{"compound": "Ba₃Sr", "space_group": "Fm3̄m, no. 225", "method": "PBE+D3", "remark": "doubtful: it includes the strain energy of another functional's geometry", "ΔE_mix vs. Im3̄m Ba and Im3̄m Sr [meV per atom]": 7.382}